* five-coordinate site of α-AlF3(01-12), ligand transfer F* + SiBr4 → Br* + SiFBr3, which hands Br to a top Al atom (originally bonded to 5 F), 1.92 nm² slab cell: r2SCAN+rVV10 (remark: the ligand ends on another atom) Br-Al distance in the product between the atoms that were meant to bond 4.03 Å